Simulation summary

BaPbTiNbO₆ (F-43m), gap: HSE06, wavelength: 236, period: 94, width: 28, height: 143 | Meep, on r²SCAN | 236 nm extinction ratio as a wire-grid polarizer 47.7 dB | wire-grid polarizer transmittance at 236 nm 41 %